When Sr2La2CoW2O12 in R-3m is calculated with GGA-PBEsol, the density of states within about 0.4 eV of the Fermi level is 0.192 states/eV per atom, the spin polarisation near the Fermi level is -85.42 % and the largest spin moment on one atom is 2.527 μB.
When In₃GaAs₃Sb in P4/mmm, No. 123 is calculated with PET-OMAD-S (machine-learned potential), the bulk modulus is 61 GPa.